Calculated properties

formula  system  method  remark  Hf 4f7/2 BE (vs. E_vac of the adsorbate-free surface, one-point calibration to experiment) [eV]
OH-terminated m-HfO2(-111) (terminal OH: 2.3 nm⁻², bridging OH: 2.3 nm⁻²)  Hf atom (in C6H17HfN3; bonded to 3 N and C, and to 2 O of the surface) of the adsorbed product of the step O-Hf(NMe2)3* + O → O-Hf(NMe2)2(NMeCH2)* + OH (earlier: Hf(NMe2)4 binds at O-H and loses NMe2 as HNMe2), coverage 0.76 per nm²  PBEsol ΔSCF on r2SCAN+rVV10 geometries  its lab check passed, but had no case like this; its calibration, in a metal, may not carry over; the product may have lower forms; less sure for a transition metal in a compound  20.27